Calculated properties

[r2SCAN] Fe₆SiGe₂ in P31m, trigonal, neutral iron monovacancy (13-fold site), 27-site supercell: electronic density of states near the Fermi level (within about 0.4 eV) = 0.508 states/eV per atom, spin polarization near E_F = -57.11 %, total spin magnetic moment of the cell = 37.23 Bohr magnetons, maximum atom-resolved spin moment = 2.754 Bohr magnetons
[r2SCAN] Ta₂MoSi₂C₅ in P3m1, trigonal, boron at the silicon position (site 1 of 2), site fraction 1/8: electronic density of states near the Fermi level (within about 0.4 eV) = 0.408 states/eV per atom
[rVV10] Zr₃S₂Se₄ in C2/m, monoclinic (remark: doubtful): electron band mass = 0.49 mₑ
[PBEsol] Rh₄Co in C2/m, monoclinic: lattice constant a = 8.744 angstrom, b lattice parameter = 2.650 angstrom, unit-cell edge length c = 6.455 angstrom, density = 12.06 g cm⁻³, average distance from each atom to its closest neighbor = 2.598 angstrom, conventional unit cell angle β = 120.0 °
[PBEsol] MgYPdAu, (110)-oriented film, ca. 12 Å thick: electron work function = 3.44 eV
[LDA] CdAt₂ in R3̄m, rhombohedral, atomically thin sheet, layer number N = 1: conduction band minimum below the vacuum level = 3.97 eV
[PBEsol] Sr₂In₃Bi₂ in C2/m, monoclinic, (110) slab, slab thickness = 9.5 Å: average distance from each atom to its closest neighbor = 3.095 angstrom, extent of the slab's atomic coordinates along the surface normal = 7.690 angstrom, shortest interatomic distance d_min = 2.934 angstrom
[HSE06] Mg2RuGa in P63/mmc, (10-10) surface, 7.5 Å film (remark: doubtful): electron work function = 3.38 eV
[r2SCAN] MnCoGe in P-62m (remark: doubtful: it relaxed to a cell whose proportions differ from the given one's by over 8%): theoretical electronic band gap = 0.00 eV
[HSE06] YRhZn₄ in F4̄3m, cubic: theoretical maximum bandgap in the neighbourhood of the Fermi energy = 0.490 eV, theoretical energy of the lowest unoccupied state relative to the highest occupied state = 0.490 eV
[r2SCAN] TiRu₂Ge in Fm3̄m, cubic: cell volume per atom = 13.8 Å3/atom
[SCAN] PbBi₂S₄ in R3̄m, rhombohedral, atomically thin sheet, 2-layer: theoretical electronic band gap = 1.10 eV
[PBEsol] Sr₂In₃ in Fdd2, orthorhombic, (100) slab, slab thickness = 5.6 Å: electron work function = 3.02 eV
[vdW-DF-cx] Cs₂Rb₂Cd₄SbAs₃ in I4mm, tetragonal (remark: doubtful: it includes the strain energy of another functional's geometry): mixing enthalpy with respect to P4mm CsRbCd₂Sb₂ and P4mm CsRbCd₂As₂ = 10.46 meV per atom
[PBEsol] LaInPo₂ in Amm2, orthorhombic: theoretical energy of the lowest unoccupied state relative to the highest occupied state = 0.052 eV
[r2SCAN] LaYPt₂ in Amm2, orthorhombic: E_form = -1.30 eV/atom
[r2SCAN] MgTi₂O₄ in Cmcm, orthorhombic: E_form = -3.07 eV/atom
[HSE06] rutile GeO₂ in P4₂/mnm, tetragonal, phosphorus at the germanium position, site fraction 1/16 (remark: doubtful: it includes the strain energy of another functional's geometry): substitution energy E_sub = 2.15 eV
[rev-vdW-DF2] BiTeCl in P6₃mc, hexagonal, atomically thin sheet, 2-layer (remark: doubtful): conduction band minimum below the vacuum level = 4.21 eV
[HSE06] Ba₅Mg₄Ga, (110)-oriented film, around 9 Å thick, {110} surface in the parent cubic setting, substitutional Ge on the outermost Ga sites: electron work function = 2.52 eV
[r2SCAN] Ag₁₂InSn₃ in P4/mmm, tetragonal, neutral tin monovacancy (site 2 of 2), 32-site supercell (remark: doubtful): electronic density of states near the Fermi level (within about 0.4 eV) = 0.311 states/eV per atom
[HSE06] CaNiGa2 in Cmcm (remark: doubtful: it includes the strain energy of another functional's geometry): E_form = -0.52 eV/atom
[r2SCAN] Sc2InSe in P63/mmc, (11-20) surface, 3.6 Å film: electron work function = 3.69 eV
[HISS] Zr₂Fe₈SiGe₃ in Amm2, orthorhombic (remark: doubtful: the cell isn't fully relaxed): electronic density of states near the Fermi level (within about 0.4 eV) = 0.264 states/eV per atom, spin polarization near E_F = -38.44 %, maximum atom-resolved spin moment = 3.179 Bohr magnetons, mixing enthalpy with respect to P42/mnm ZrFe₄Si₂ and P42/mnm ZrFe₄Ge₂ = -32.12 meV per atom
[HSE06] Ba2AlTaO6 in Fm-3m, neutral Ta-on-Al antisite, 40-atom cell (remark: doubtful): total spin magnetic moment of the cell = 0.500 Bohr magnetons, maximum atom-resolved spin moment = 0.228 Bohr magnetons
[LDA] Sr₄Pt₂Au in R3̄m, rhombohedral, (101̄1) slab, slab thickness = 8.8 Å (remark: doubtful: it includes the strain energy of another functional's geometry): surface energy γ = 0.65 J m⁻²
[r²SCAN+D3(BJ)-ATM] MgHfO₃ in R3̄, rhombohedral, neutral xenon interstitial, pure-element reservoirs, 70-atom supercell (remark: doubtful: the cell isn't fully relaxed): E_form = 10.55 eV
[MACE-MPA-0 (machine-learned potential)] Ga₂SiS in I4̄2d, tetragonal, (110) slab, slab thickness = 9.8 Å: surface energy γ = 0.57 J m⁻²
[vdW-DF-cx] MgHfNiZn in F4̄3m, cubic, (110) slab, slab thickness = 11.1 Å: electronic density of states near the Fermi level (within about 0.2 eV) = 0.602 states/eV per atom
[r²SCAN+rVV10] TiCo₂Al₂ in I4mm, tetragonal, (100) slab, slab thickness = 11.2 Å (remark: doubtful: it includes the strain energy of another functional's geometry): surface energy γ = 2.52 J m⁻²
[r²SCAN+SOC] WSn₃S₄Se₄ in R3m, rhombohedral, neutral sulfur monovacancy (next to 3 Sn), 48-site supercell: electronic density of states near the Fermi level (within about 0.4 eV) = 0.253 states/eV per atom
[HSE06] Sn3Ge3Cl16 in P1 (remark: doubtful: it includes the strain energy of another functional's geometry): E_form = -0.85 eV/atom